Computed values

Within r²SCAN+rVV10, Mg2GeTe2Se2 (space group C2) is found to have a density of 4.32 g/cm³, an energy above competing phases of 139 meV/atom and a cohesive energy of 3.30 eV/atom.

Within r²SCAN+rVV10, CsY2Ga2Te2 (space group P-3m1) is found to have a density of 5.51 g/cm³, a cohesive energy of 4.14 eV/atom and a states at Fermi level of 0.314 per eV per atom.

SnF3 (space group R-3) was studied in DFT (r2SCAN), where its density equals 4.29 g/cm³, its energy above competing phases equals 29 meV/atom and its cohesive energy equals 4.05 eV/atom.

Within DFT (r2SCAN), RhIr (space group I41/amd) is found to have a density of 17.59 g/cm³, an energy above competing phases of -2 meV/atom, a cohesive energy of 6.29 eV/atom and a states at Fermi level of 1.00 per eV per atom.

Within r²SCAN+U, Na3Dy4Cu24PdO32 (space group Imm2) is found to have a density of 6.90 g/cm³, an energy above competing phases of 57 meV/atom and a states at Fermi level of 0.14 per eV per atom.

LiCu2PSe4 (space group I-4) was studied in DFT (PBEsol), where its density equals 4.87 g/cm³ and its energy above competing phases equals 40 meV/atom.

Mg8CdMo15O32 (space group Cm) was studied in r²SCAN+U, where its density equals 5.52 g/cm³ and its energy above competing phases equals 8 meV/atom.

Within DFT (r2SCAN), LiTa2N3 (space group P3112) is found to have a density of 11.48 g/cm³, an energy above competing phases of 38 meV/atom, a cohesive energy of 6.62 eV/atom and a states at Fermi level of 0.19 per eV per atom.

Within DFT (r2SCAN), Co2Ge3 (space group P-3m1) is found to have a density of 8.22 g/cm³, an energy above competing phases of 145 meV/atom, a cohesive energy of 4.16 eV/atom and a states at Fermi level of 0.51 per eV per atom.

When Ba2Si3O8 (orthorhombic) is measured, the density is 3.93 g/cm³. dibarium trisilicate (Ba2Si3O8) (space group P21) was studied in DFT (r2SCAN), where its density equals 3.96 g/cm³, its energy above competing phases equals 0 meV/atom and its cohesive energy equals 6.34 eV/atom.

Measurements on SeO2 (downeyite, P42/mbc) find a density of 4.161 g/cm³ (X-ray). Within r²SCAN+rVV10, selenium dioxide (SeO2) (space group P212121) is found to have a density of 4.26 g/cm³ and a cohesive energy of 3.53 eV/atom.

Within DFT (r2SCAN), Fe3Al2B2 (space group Cmmm) is found to have a density of 5.77 g/cm³, an energy above competing phases of 29 meV/atom, a cohesive energy of 5.06 eV/atom and a states at Fermi level of 0.34 per eV per atom.